Simulation summary

formula, symmetry, case, theory, remark, result
amorphous form of InGaZnO4, -, "O atom (bonded to 3 In and 1 Ga at 1.96 to 2.28 Å), melt-quench model no. 4, without defects", HSE06 on r2SCAN geometries, "such values missed their lab check; a learned potential made the glass; the sign means little, as η is near 1", ¹⁷O quadrupole coupling constant (C_Q) -1.80 MHz
dissociation of adsorbed BN into adsorbed B and N on Al/Ir-terminated IrAl(110), -, -, harmonic transition-state theory on optB88-vdW//rev-vdW-DF2, the same calculation in rev-vdW-DF2 missed its lab check on barriers, "base-10 logarithm of the forward reaction rate constant in s⁻¹ at 200 °C -4.1; base-10 logarithm of the forward reaction rate constant in s⁻¹ at 300 °C -1.1; base-10 logarithm of the forward reaction rate constant in s⁻¹ at 400 °C 1.0; log10 of the site-normalized backward rate constant in s⁻¹ at unit coverages, 300 °C 4.4"
gaseous AlMe2(OAc), -, name: (acetato)dimethylaluminium, ωB97M-V//ωB97X-D3(BJ), -, C 2p weight in the hole orbital created by vertical ionization 78 %; Al 3p weight in the hole orbital created by vertical ionization 8 %; H 1s weight in the hole orbital created by vertical ionization 6 %; C 2s weight in the hole orbital created by vertical ionization 4 %; root-mean-square orbital radius r_rms of the electron removed by vertical ionization 1.9 Å
"monoclinic Hf0.5Zr0.5O2 (P21/c) alloyed with Gd and Ta at 12.5% and 12.5% of the metal sites, respectively", -, "unstressed, disorder represented by a single Hf12Zr12Gd4Ta4O64 quasirandom cell", DFT-LDA, not checked against measurements; 4f levels left out, computed Eg (counting any defect levels) 3.40 eV
"m-HfO2 (-111) slab in vacuum (P21/c, 6 cation layers)", -, "bare, doped with 1 Zr for Hf per 44 Å² cell, dopants in the outermost cation layer", LDA on r2SCAN+rVV10 geometries, the same calculation in r2SCAN+rVV10 missed its lab check, segregation energy from the film's middle (negative if favorable) -0.115 eV per Zr
"the aqueous conversion of [TaF5(H2O)2] (capped octahedral, singlet) to [TaF5(H2O)] (octahedral, singlet)", -, balanced by liquid water, PBE0-D3(BJ)/SMD//B3LYP-D4 with no outer waters, not checked against measurements, standard-state Gibbs free energy change (25 °C) -23.8 kJ/mol
"chlorinated (-111) surface of monoclinic HfO2 with terminal and bridging Cl coverages of 2.3 and 6.9 nm⁻², respectively", -, "HfCl4 adsorbed, lateral cell area: 1.31 nm²", r2SCAN+rVV10, includes the strain of a crowded layer, closest approach of the molecule's Hf to any surface Cl atom 2.82 Å; Q_Bader(adsorbate) -0.03 e
4H-SiC, P63mc, "O on C's site next to O on C's site, in its lowest form at each charge", DD-r2SCAN, not checked against measurements, lowest principal elastic dipole moment at charge 0 (positive sign: defect expands the lattice) -7.3 eV; middle principal value of the elastic dipole tensor Pij at q = 0 (positive = expands the crystal) 4.9 eV; largest principal value of the elastic dipole tensor in charge state 0 (positive for lattice expansion) 15.9 eV
fcc Ir(111) / 1 atomic plane of rock-salt TiN(001) / fcc Ir(111) junction, -, "bottom-to-top order, 16:11:16 commensurate interface supercell (surface cells per layer), max. strain 2.4%, layer-to-layer twist of close-packed rows 4°, then 4°, top and bottom electrodes aligned", PBEsol + Landauer transport, the same calculation in r2SCAN missed its lab check on sharp joins of pure metals; an idealized interface, resistance-area product 1.27 fΩ m²; mean electron reflection probability 71.0 %; Landauer–Büttiker conductance per unit area 0.5584 ×10¹⁵ S/m²
bare Pt(111) surface, -, "O atom (in O3Ru; bonded to Ru) of the adsorbed product of the step RuO4 → RuO3* + O*, surface coverage 0.94 nm⁻²", RPBE ΔSCF on r2SCAN+rVV10 geometries, not checked against measurements; the program warned about the relaxation's electronic state; the product may have lower forms, O 1s CLS vs. Ru-bonded O in gas-phase RuO4 (WF of the adsorbate-free surface added) -4.23 eV
reaction AlH3(N(CH3)3)* → AlH3* + N(CH3)3* on Al/Ni-terminated NiAl(110) precovered with 1.8 (Cp) per nm², -, simulation cell of 1.64 nm² in the surface plane, optB88-vdW//rev-vdW-DF2, "the same calculation in rev-vdW-DF2 missed its lab check on clean surfaces' barriers; only an estimate, as no saddle converged", "transition-state energy relative to the adsorbed reactant 0.74 eV; apparent activation barrier, referenced to the gas-phase reactant -1.06 eV"
α-cristobalite SiO2(101) with 4.9 single silanols per nm², -, "O atom (in C4H12NO3Si; bonded to C and O) of the adsorbed product of the step O-SiMe2(NMe2)* + O3 → O-SiMe2(NMeCH2-OOOH)* (earlier: SiMe2(NMe2)2 binds at O-H and loses NMe2 as HNMe2), coverage 0.61 per nm²", PBEsol ΔSCF on r2SCAN+rVV10 geometries, "its lab check passed, but had no case like this; the product may have lower forms; less sure, as electrons probably drifted into a level that the hole pulls down", O 1s core-electron binding energy (CEBE) from the adsorbate-free substrate's vacuum level on a scale anchored to one measured line 539.44 eV; ΔBE(O 1s) vs. the substrate peak 1.49 eV
fluorinated β-Ga2O3(010) with 11.6 F/nm², -, "ligand transfer F* + CCl4 → Cl* + CFCl3, which hands Cl to a top Ga atom (originally bonded to 3 F and 2 O), lateral cell area of 1.37 nm²", transition-state theory on RPBE//r2SCAN+rVV10, "r2SCAN+rVV10 missed its lab check on barriers; the saddle may be that of another motion; the surface is metastable, as it has a lower form", "log10 of the rate in s⁻¹ at which a free site reacts over the barrier with the gas at 1 Torr, 150 °C -9.2; log10 of the rate in s⁻¹ at which a free site reacts over the barrier with the gas at 1 Torr, 250 °C -7.1; log10 of the rate in s⁻¹ at which a free site reacts over the barrier with the gas at 1 Torr, 350 °C -5.6"
amorphous indium gallium zinc oxide with an atomic ratio of In:Ga:Zn = 1:2:1, -, "O atom (bonded to 1 In and 2 Ga; 1.57 Å from the defect) at interstitial H (charge +1; as a hydroxyl; nearest metals Ga at 2.5 Å, Ga at 2.5 Å, In at 2.6 Å, Ga at 2.9 Å and Ga at 3.3 Å)", r²SCAN, "not checked against measurements; a learned potential made the glass; without the cell's charged background, about 0.2 eV higher per unit of positive charge; with the core hole its sign may differ", "initial-state O 1s binding energy relative to the average for oxygen in the defect-free film -0.01 eV; initial-state contribution to the O 1s binding energy shift, referenced to the same atom with no defect present 0.08 eV"
V_O in a-In-Ga-Zn-O (In:Ga:Zn = 5:1:3), -, sample average, HISS + transition-state theory with r2SCAN prefactors, a learned potential made the glass; not checked against measurements, "log₁₀ Dq (cm² s⁻¹), q = +2, at 100 °C -21.6; log₁₀ Dq (cm² s⁻¹), q = +2, at 200 °C -17.3; log₁₀ Dq (cm² s⁻¹), q = +2, at 300 °C -14.5; log₁₀ Dq (cm² s⁻¹), q = +2, at 400 °C -12.6"
gas-phase reaction SnCl2(C2H4) → SnCl2 + C2H4, -, -, a collision-limit estimate on r2SCAN-D4//PBE0-D3(BJ), not checked against measurements; a ligand is only loosely held, upper limit of log10 k∞ (k∞ in s⁻¹) at 200 °C 12.9
asymmetric 27.8° grain boundary (2 -8 7)/(-10 4 1) (Σ13) in L12 Al3Lu, -, -, LAK + Landauer transport, the same calculation in r2SCAN missed its lab check on pure metals' clean boundaries; a lower structure may exist, resistance-area product 1.83 fΩ m²; ⟨R⟩ for electrons impinging from the (2 -8 7) grain 50.7 %; ⟨R⟩ for electrons impinging from the (-10 4 1) grain 51.4 %; Landauer–Büttiker conductance per unit area 0.2784 ×10¹⁵ S/m²
Cu (copper), #225, "kink in a ledge lying along [011] on the (100) surface plane, averaged over copper atoms having 7 neighbors within a 3.03 Å radius, from high-index (29 -5 3) without reconstruction, 10.1 Å between kinks, terraces of width 9.1 Å", GGA-PBEsol, -, "displacement u⊥ from the bulk lattice site (normal to the vicinal plane, positive outwards) -0.12 Å; mean signed deviation of bond lengths from their bulk values -1.9 %; mean energy of the filled d states (EF set to zero) -2.40 eV"
gas-phase dissociative electron attachment e⁻ + Si(OMe)(OEt) → Si(OMe)⁻ + OEt, -, -, CCSD(T)//ωB97X-D3(BJ), not checked against measurements; a structure keeps a stray imaginary mode, thermodynamic energy threshold E_thr at 0 K 4.35 eV
vapor-phase elimination of atomic H from PH3 to give PH2, -, -, B2GP-PLYP-D3(BJ)//ωB97X-D3(BJ), not checked against measurements, BDE at 0 K 3.38 eV
the gas-phase reaction SiCl3(NCO) → SiCl3 + NCO, -, -, a collision-limit estimate on ωB97M-V//PBE0-D3(BJ), not checked against measurements, upper limit of log10 k∞ (k∞ in s⁻¹) at 200 °C -36.4; upper limit of log10 k∞ (k∞ in s⁻¹) at 300 °C -26.9; upper limit of log10 k∞ (k∞ in s⁻¹) at 400 °C -20.1
gas-phase reaction MoO2Br2 + HOSiH2OSiH2OH → MoO2(OSiH2OSiH2OH)Br + HBr, -, second reactant: a molecular model of a pair of neighbouring silanols; surface modeled: silica, r2SCAN-D4//ωB97X-D3(BJ), "not checked against measurements; the new group bends back onto the metal, which a surface may not allow", 298 K reaction enthalpy -7.8 kJ/mol
bulk InAs (F-43m) in which 3.12% of the indium sites are occupied by germanium (impurity density 5.6×10²⁰ cm⁻³), -, "neutral dopants in a periodic supercell, lattice constants fixed at the undoped r2SCAN+rVV10 values, without SOC", r²SCAN, the same calculation in HSE06 missed its lab check; the sampled k-points may miss some valleys, "optical band gap widening (undoped host, same electron concentration, jellium background) 1.417 eV; m*_opt (undoped host + jellium, same electron concentration) 0.237 m_0; unscreened ħω_p (undoped host, same electron count, jellium background) 1.80 eV"
"B2H6 on Si(100)-(2×1) where every dimer carries one NH2 on one atom and one H on the other, the NH2 always on the same side of the row", -, "molecular adsorption, coverage 0.85 nm⁻²", HSE06-D3//r2SCAN+rVV10, not checked against measurements, "adsorption energy, negative when adsorption is favourable -0.27 eV"
formation of Si(CH3)3 and H2 from SiH(CH3)3 and a free H atom via gas-phase abstraction, -, -, CCSD(T)//ωB97X-D3(BJ), the same calculation in ωB97M-V missed its lab check on activation energies; a lower saddle may exist, activation enthalpy at 298 K relative to the separated reactants on the doublet surface 13.1 kJ/mol
"Lu-doped layered hexagonal AlN (41.7% of cation sites, layers held flat)", -, "unstressed, disorder represented by a single Al28Lu20N48 quasirandom cell", r2SCAN+rVV10, -, "average effective coordination number of Al 4.2; d_mean(Al), bond length 1.976 Å; average effective coordination number of Lu 4.7; d_mean(Lu), bond length 2.205 Å; average effective coordination number of N 4.1; d_mean(N), bond length 2.047 Å"
tetragonal (P42/nmc) ZrO2 with Ga on 6.25% of the cation sites and compensating vacancies on 1.56% of the O sites, -, "clamped to the polar phase's (001) plane at -2% biaxial strain, in its own lowest orientation, one quasi-random Zr30Ga2O63 cell", r²SCAN, not checked against measurements, direction-averaged optical permittivity 5.02
ZrO2 (Pca2₁) doped with Ge at 6.25% of the cation sublattice, -, "(111) film biaxially strained by -2%, one Zr30Ge2O64 SQS, P reversal in 32 f.u., lowest path found, path unconstrained", r²SCAN, not checked against measurements; the path passes a structure below both polar states; its saddle is one of uniform reversal, "energy barrier to polarisation reversal, ΔEb 0.1 meV per formula unit"
wurtzite AlN, P63mc, Gd on Al's site, r2SCAN with HSE06 band edges + a polaron self-interaction correction, such peaks were too low in GaN, PL peak position for radiative electron capture by the +1 charge state 4.36 eV
"wurtzite AlN with Sc on 50% of the cation sites, with the dopants confined to every second basal plane", -, "stress-free, Al24Sc24N48 cell, single domain", GGA-PBEsol, functionals disagree widely, "piezoelectric modulus d33 32.3 pm/V; d33,f (clamped film, along c) 12.96 pm/V"
TMA/ZrN(100) (clean surface), -, "molecular adsorption, coverage 0.73 nm⁻²", rev-vdW-DF2, "the same calculation in r2SCAN+rVV10 missed its lab check; counts from the monomer, though the vapour can be largely dimers", "adsorption energy, negative when adsorption is favourable -2.22 eV"
gas-phase dissociation SnMe3(NSi2H6) → SnMe3 + NSi2H6, -, -, ωB97M-V//ωB97X-D3(BJ), not checked against measurements, BDE at 0 K 3.77 eV